DFT results

cubic rubidium nickel fluoride, temperature: 300, grain: 20 | HSE06 | fractional four-phonon scattering rate Γ_4/Γ_tot of heat-carrying phonons at room temperature from the HSE06 Boltzmann transport equation (BTE): 10.4 % | phonon mean-free-path at a normalised accumulated thermal conductivity of 0.5 at room temperature (Peierls–Boltzmann equation, HSE06): 11.5 nm
monoclinic Ca2MnSnO6 (P2_1/c, No. 14), temperature: 300 | HSE06 | fractional four-phonon scattering rate Γ_4/Γ_tot of heat-carrying phonons at room temperature from the HSE06 Boltzmann transport equation (BTE): 9.4 % | phonon mean-free-path at a normalised accumulated thermal conductivity of 0.5 at room temperature (Peierls–Boltzmann equation, HSE06): 33.2 nm